crystal; symmetry; system; theory; remark; result
N-wollastonite (YSiO2N); C2/c, No. 15; -; HSE06; -; calculated band gap 5.71 eV
rhombohedral PbAl2O(BO3)2; R-3c, No. 167; -; r2SCAN; -; net moment 0.00 μB per atom
tetragonal Hf3TaNi4AlSn3; P-42m, No. 111; -; r2SCAN; -; calculated band gap 0.64 eV
Ba3Nb8H2O11; I4/mmm; -; r2SCAN; -; bulk modulus 109 GPa
orthorhombic Na2Ca9Sn3O4; Cmmm, No. 65; (010) slab; r2SCAN; -; adsorption energy of whole NH3 in r2SCAN -0.77 eV
monoclinic CdCO2I2; P2_1/c, No. 14; -; r²SCAN+rVV10; -; energy of formation -1.02 eV per atom
Sc2Fe3Al; P63/mmc; -; r2SCAN; -; net moment 0.00 μB per atom
cubic Mn7Pt24Bi; Pm-3m, No. 221; -; r2SCAN; the magnetic order is undecided; net moment 0.75 μB per atom
Ti2Fe4AlSb; P4/mmm; -; HSE06; -; "calculated least direct gap 1.84 eV; calculated band gap with spin-orbit coupling 1.80 eV"
Hf11Sn2N10; P63/mmc; -; r2SCAN; -; bulk modulus 202 GPa
La4IrO7; C2/m; (20-3) surface; r2SCAN; -; surface energy 0.89 J/m²
Sc4GeAs2Te4; P2/m; -; r²SCAN+rVV10; -; "shear modulus 35 GPa; Young's modulus 86 GPa"
monoclinic BaSr5O6; C2/m, No. 12; -; r2SCAN; -; net moment 0.00 μB per atom
rhombohedral Ni2Al4Se; R-3m, No. 166; (0001) slab; r2SCAN; -; work function 5.08 eV
monoclinic Ca7PtGe16O40; Pm, No. 6; -; r²SCANh; -; "calculated band gap with spin-orbit coupling 2.29 eV; density 5.45 g/cm³; energy above competing phases 43 meV/atom"
tetragonal K4SeS; P4/mmm, No. 123; (101) slab; r2SCAN; -; "semilocal ionisation energy 3.45 eV; semilocal electron affinity 0.84 eV"
orthorhombic Hf3CO4; Pnma, No. 62; -; r2SCAN; -; electronic permittivity by r2SCAN 8.28
tetragonal BiScO4; I4_1/a, No. 88; -; r2SCAN; -; energy of formation -2.02 eV per atom
trigonal Tm2GaSiSe4; P-3m1, No. 164; -; HSE06; -; "density 5.61 g/cm³; energy above competing phases 75 meV/atom"
monoclinic RbSiF5; P2_1, No. 4; -; r²SCAN+rVV10; -; net moment 0.00 μB per atom
PdSe; P42/m; -; r²SCAN+rVV10; -; net moment 0.00 μB per atom
monoclinic Cs2Se3S; P2_1/c, No. 14; -; r²SCAN+rVV10; -; "shear modulus 4 GPa; Young's modulus 12 GPa"
triclinic Li3AgZn2In2Al2S10; P1, No. 1; -; r²SCAN+rVV10; -; net moment 0.00 μB per atom
orthorhombic Hf3CoPt2SnSb2; Imm2, No. 44; -; r2SCAN; -; energy of formation -0.83 eV per atom